Computed values

SrIr₂In₉ (No. 191), -1.2% biaxial strain in the (11-20) plane | SG4 | density of states within about 0.4 eV of the Fermi level: 0.310 states/eV per atom
Cu2GaAlS4 (P1) | HSE | theoretical band gap: 1.53 eV
LiYbAu₂P₂ (No. 164) | r²SCAN | bulk modulus: 62 GPa
MgLa₂SiO₆ (No. 148) | PET-OMat-S (machine-learned potential) | volume: 11.3 Å³/atom
InAl7As7Bi (Cm) | mBEEF (remark: doubtful: it includes the strain energy of another functional's geometry) | formation energy: -0.53 eV/atom
Fe₅Si (No. 12), spins ferromagnetic | r²SCAN | formation energy: -0.12 eV/atom
RuCo₃Ag (No. 160) | MACE-MPA-0 (machine-learned potential) | elastic constant C44: 61.37 GPa | Poisson's ratio (Hill average): 0.298 | longitudinal speed of sound in a polycrystal: 5.447 km/s | transverse speed of sound in a polycrystal: 2.919 km/s | elastic Debye temperature: 411.5 K
Nb2GaC MAX phase (P63/mmc) | GGA-PBEsol | density of states within about 0.2 eV of the Fermi level: 0.426 states/eV per atom
hexachlorobenzene (C₆Cl₆) | r2SCAN+D3(BJ) | density: 2.118 g/cm³ | mean distance to the nearest neighbour: 1.554 Å | lattice constant a: 6.895 Å | lattice constant b: 5.441 Å | lattice constant c: 12.02 Å | β of the conventional cell: 98.04 °
Cu₂Mo₂O₇ (No. 2) | PBE0-1/3 (remark: without LO-TO splitting) | highest zone-center phonon: 1018 cm-1
ordered GaP₀.₅As₀.₅ (No. 8), +2% biaxial strain in the (010) plane | GGA-PBEsol (remark: without LO-TO splitting) | highest zone-center phonon: 346 cm-1
RhSn₂ (No. 62) | r²SCAN | longest distance from Sn to its first shell of neighbours: 3.576 Å
Nb₂MoO₈ (No. 35), on the lattice of V2MoO8 | GGA-PBEsol | electron effective mass: 0.75 m_e
LaMnNP (No. 129), -1.5% biaxial strain in the (001) plane | GGA-PBEsol | volume: 14.2 Å³/atom
C₁₂H₆S₆ (No. 15) | rVV10 | volume: 13.8 Å³/atom
La3Ni2Sn7 (Cmmm) | GGA-PBEsol | density of states within about 0.4 eV of the Fermi level: 0.418 states/eV per atom
Sn2Cd3S2Se3 (R3m) | PET-OMat-S (machine-learned potential) | volume: 24.2 Å³/atom
ordered Cd₀.₇₅Hg₀.₂₅S (No. 160), +3% biaxial strain in the (11-20) plane | r²SCAN | median energy of the optical transitions: 5.205 eV | energy relative to the unstrained cell: 12.03 meV/atom | mean in-plane stress, positive in tension: 2.658 GPa
EuHCl (P4/nmm), -0.5% uniaxial strain along [110] | PBE0 | largest spin moment on one atom: 6.813 μB
Ti2Fe7 (Fmmm) | PBEsol+SOC | density of states within about 0.2 eV of the Fermi level: 1.175 states/eV per atom | largest spin moment on one atom: 1.841 μB | largest orbital moment on one atom, in size: 0.047 μB
SmHfSi (No. 139) | GGA-PBEsol | density: 8.697 g/cm³ | mean distance to the nearest neighbour: 2.897 Å | lattice constant a: 4.139 Å | lattice constant c: 15.91 Å | mean distance from the Hf site to its 8 nearest neighbours: 2.866 Å
double perovskite NaLa₂TaO₆, -1% biaxial strain in the (001) plane | HSE | lattice constant a: 5.625 Å | lattice constant b: 5.912 Å | lattice constant c: 9.973 Å | density: 6.957 g/cm³ | mean distance to the nearest neighbour: 2.088 Å | shortest distance from O to its first shell of neighbours: 1.972 Å
Ba₂TiSnO₆ (No. 123), +1.8% shear strain between [001] and [110] | WC | electron effective mass: 0.39 m_e
Co2Pd2Ni3 (Imm2) | HSE | density of states within about 0.2 eV of the Fermi level: 0.309 states/eV per atom | spin polarisation near the Fermi level: -28.51 % | largest spin moment on one atom: 2.295 μB
C₄₂H₂₄N₁₆Te₂ (No. 2) | r2SCAN+rVV10 (remark: doubtful: the cell isn't fully relaxed) | formation energy: 0.17 eV/atom
ordered Mg₀.₅Cd₀.₅S (No. 156), +2% biaxial strain in the (10-10) plane | GGA-PBEsol | theoretical smallest direct gap: 1.704 eV
ordered Sc₀.₃₇₅Ga₀.₂₅Al₀.₃₇₅N (No. 35) | GGA-PBEsol | theoretical band gap: 2.59 eV
Pd₅PtC₂ (No. 5) | r2SCAN+rVV10 | volume: 13.1 Å³/atom
In₂PbMnCl₆ (No. 148) | PBEsol+DMFT | largest lasting moment of a d shell in the paramagnet: 4.849 μB | largest instantaneous moment of a d shell: 4.864 μB
Hf₂CdC (No. 63) | PET-OMAD-S (machine-learned potential) | lowest optical phonon at the zone centre (negative if imaginary): 57.82 cm⁻¹
Zn3InAlSe6 (R3) | LDA | electron effective mass: 0.13 m_e
USiS (P4/nmm), +2.4% biaxial strain in the (001) plane | TM | theoretical band gap: 0.00 eV